Simulation summary

r2SCAN+rVV10 run on TaSSe (R3m, No. 160), ultrathin sheet, 1-layer slab finished: density of states N(E) averaged over approximately EF ± 0.2 eV = 0.785 states/eV per atom
r²SCAN run on Cd4Zn6Se3STe6 (Cm) finished: directionally averaged hole effective mass (harmonic mean) = 0.288 m0, mixing enthalpy with respect to R3m Cd₂Zn₃S₂Te₃ and R3m Cd₂Zn₃Se₂Te₃ = 5.606 meV atom⁻¹
HSE run on Ti₂CoAl (R3m, No. 160) (remark: doubtful: it includes the strain energy of another functional's geometry) finished: formation enthalpy = -0.07 eV per atom
r2SCAN+D3(BJ)-ATM run on ScZrIn(10-10) (P6₃/mmc, No. 194), 17.3 Å thick film finished: work function = 3.61 eV
HSE run on RhAg₇ (Fm-3m, No. 225), point defect Ag_{Rh}⁰, 32-atom host supercell, Ag-rich regime (remark: doubtful: it includes the strain energy of another functional's geometry) finished: ΔEf = -0.01 eV
GGA-PBEsol run on CaScPt2Ga2 (P-3m1), neutral Sc-on-Pt antisite, 36-atom cell finished: density of states N(E) averaged over approximately EF ± 0.4 eV = 0.600 states/eV per atom
WC run on LaPtAs(110) (I4₁md, No. 109), 5.9 Å thick film (remark: doubtful: it includes the strain energy of another functional's geometry) finished: E_surf = 1.12 J m⁻²
r²SCAN run on In₃Al₃P₅As (P1, No. 1) finished: a = 4.042 Å, cell length b = 7.005 Å, c-axis length = 10.69 Å
DFT-LDA run on SnSe (P2₁/m, No. 11), ultrathin sheet, 2-layer (remark: doubtful: the cells may differ in a second way, such as a distortion that only some of them made, so their differences needn't come from the stated change) finished: CBM effective mass = 0.11 m0
r²SCAN run on Nb₃Mo₃CN₅ (P3m1, No. 156), point defect V_{N}⁰ (site 5 of 5), supercell of 48 atoms finished: mean outward displacement of first-shell atoms from the defect site = -0.027 Å, maximum host-atom displacement Δr_max = 0.065 Å
HSE run on InP(100) (P4₂/mnm, No. 136), 10.8 Å thick film finished: calculated band gap Eg = 1.82 eV [observed: bulk InP (cubic (-43m), F-43m): band gap = 1.35 eV]
GGA-PBEsol run on Sn₄Ge₁₀SiC (P1, No. 1) finished: formation enthalpy = 0.17 eV per atom
r2SCAN+SOC run on Y₄Au₃Zn (P4/mmm, No. 123), point defect V_{Au}⁰ (8-fold site), 32-site supercell, all Δμ = 0 relative to the elemental phases (remark: doubtful: it includes the strain energy of another functional's geometry) finished: ΔEf = 2.04 eV
HSE06+D3(BJ) run on Sb₃AsP₁₂ (R3m, No. 160) (remark: doubtful: it includes the strain energy of another functional's geometry) finished: mixing enthalpy with respect to R3m AsP₃ and R3m SbP₃ = 4.657 meV atom⁻¹
r²SCAN run on Ag₂ZnSnS₄ (I-42m, No. 121), point defect Se_{Ag}, 1/10 substitution finished: a = 5.506 Å, c-axis length = 12.30 Å, average nearest-neighbor distance at the 4-coordinate dopant site = 2.727 Å, volumetric strain based on volume per atom = 1.688 %
GGA-PBEsol run on Mn2VCo4Ga (Amm2) (remark: doubtful: it relaxed to a cell whose proportions differ from the given one's by over 8%) finished: net magnetic moment μ = 1.24 μ_B/atom
GGA-PBEsol run on La₂Sc (R32, No. 155) finished: atomic volume = 30.6 Å³/atom
optB88-vdW run on ZrS (P4/nmm) finished: density of states N(E) averaged over approximately EF ± 0.4 eV = 0.625 states/eV per atom
MACE-MPA-0 (machine-learned potential) run on Ni₆GaAl₅ (Cmmm, No. 65) (remark: without LO-TO splitting) finished: highest-frequency Γ mode without LO–TO splitting = 343 cm-1
DFT-LDA run on ordered Mg₀.₂₅Hg₀.₂₅Zn₀.₅S (R3m, No. 160) finished: CBM effective mass = 0.13 m0
DFT-LDA run on FeCr2Se4 (C2/m) finished: net magnetic moment μ = 1.33 μ_B/atom
r²SCAN run on W₂Pt₃Pd(110) (Pmm2, No. 25), 4.5 Å thick film finished: E_surf = 2.05 J m⁻²
DFT-LDA run on YScAgCu, (110) film, about 10 Å thick, with La for the outermost Y finished: work function = 3.15 eV
PET-OMat-S (machine-learned potential) run on La₃YCo₂In₂ (Cm, No. 8) finished: transverse elastic wave velocity in the polycrystal = 1.744 km s⁻¹, elastic Debye temperature θD = 194.2 K